PBEsol+SOC gives TiWAlSn$_{3}$ (Cc) (remark: doubtful: it includes the strain energy of another functional's geometry) a mixing energy relative to TiWSn$_{4}$ and TiWAl$_{4}$ in the Fdd2 structure of 16.41 meV per atom.